Crystal; Symmetry; Method; Remark; Energy relative to the ordered Amm2 structure [meV per atom]
ordered Ba₀.₅Sr₀.₅ZrO₃; P4/mmm, no. 123; rigid-ion Morse (force field); doubtful; 0.308
Ta₃CN₂; Ima2, no. 46; DFT-PBE; doubtful: it includes the strain energy of another functional's geometry; -5.714
ordered Ba₀.₅Sr₀.₅TiO₃; P4/mmm, no. 123; DFT-PBE; doubtful: it includes the strain energy of another functional's geometry; 6.687
ordered AlP₀.₇₅As₀.₂₅; Pm, no. 6; vdW-DF-C09; doubtful: it includes the strain energy of another functional's geometry; -0.531